Mo2IrCu in Pmm2 was studied in DFT-PBEsol, where its a-axis lattice constant equals 2.705 Å, its length of lattice vector b equals 4.359 Å, its unit-cell edge length c equals 4.758 Å, its crystal density equals 13.25 g/cc, its mean nearest-neighbour distance equals 2.679 Å and its minimum first-shell distance around Ir equals 2.668 Å.